Crystal & Functional & Remark & Result \\
\hline
Si$_{24.4}$P$_{7.7}$O$_{67.9}$ glass & r2SCAN+rVV10 & a learned potential made the glass & mass density (ρ) 2.350 g/cm3; Young's modulus (Y) 65.1 GPa; mean cation coordination number 4.04; bond length averaged over all bonds 1.603 Å; ΔE$_{f}$ -2.78 eV atom⁻¹ \\
Si–Sr–O glass (26.5 at.% Si, 10.3 at.% Sr and 63.2 at.% O) & r2SCAN+rVV10 & a learned potential made the glass & mass density (ρ) 2.982 g/cm3; Young's modulus (Y) 59.1 GPa; mean cation coordination number 4.72; bond length averaged over all bonds 2.006 Å; ΔE$_{f}$ -3.09 eV atom⁻¹ \\
glassy NiLaIr (atomic ratio Ni:La:Ir = 69:16:15) & DFT (r2SCAN) & a learned potential made the glass & mass density (ρ) 10.29 g/cm3; bond length averaged over all bonds 2.706 Å; ΔE$_{f}$ -0.102 eV atom⁻¹ \\
GeSbTeSe glass (atomic ratio Ge:Sb:Te:Se = 14:16:63:7) & r2SCAN+rVV10 & a learned potential made the glass & mass density (ρ) 5.550 g/cm3; Young's modulus (Y) 19.5 GPa; ⟨CN⟩ 2.59; bond length averaged over all bonds 2.753 Å; ΔE$_{f}$ 0.0186 eV atom⁻¹ \\
Nb–Ta–Ti–O glass (18.2 at.% Nb, 8.4 at.% Ta, 2.3 at.% Ti and 71.1 at.% O) & r2SCAN+rVV10 & a learned potential made the glass & mass density (ρ) 5.124 g/cm3; Young's modulus (Y) 73.9 GPa; mean cation coordination number 5.52; bond length averaged over all bonds 1.956 Å; ΔE$_{f}$ -2.92 eV atom⁻¹ \\
Al–Ba–Hf–O glass (21.7 at.% Al, 16.6 at.% Ba, 4.2 at.% Hf and 57.5 at.% O) & r2SCAN+rVV10 & a learned potential made the glass & mass density (ρ) 4.721 g/cm3; Young's modulus (Y) 68.2 GPa; mean cation coordination number 5.34; bond length averaged over all bonds 2.316 Å; ΔE$_{f}$ -3.28 eV atom⁻¹ \\
InSbSe glass (atomic ratio In:Sb:Se = 15:27:58) & r2SCAN+rVV10 & a learned potential made the glass & mass density (ρ) 5.384 g/cm3; Young's modulus (Y) 24.7 GPa; ⟨CN⟩ 3.10; bond length averaged over all bonds 2.698 Å; ΔE$_{f}$ -0.325 eV atom⁻¹ \\
Ta–Y–O glass (18.8 at.% Ta, 13.6 at.% Y and 67.5 at.% O) & r2SCAN+rVV10 & a learned potential made the glass & mass density (ρ) 7.015 g/cm3; Young's modulus (Y) 99.0 GPa; mean cation coordination number 6.26; bond length averaged over all bonds 2.135 Å; ΔE$_{f}$ -3.39 eV atom⁻¹ \\